DFT results

We ran r²SCAN+rVV10 on the reaction AsH3(g) → AsH2* + H* (dissociative adsorption; AsH2 goes to the Ga atom and H to the As atom) at two bonded surface atoms (bare Ga and bare As) on clean GaAs(110) (1.35 nm² cell) and found that its d_As-Ga (new bond, final state) is 2.43 Å and its d_H-As (new bond, final state) is 1.51 Å.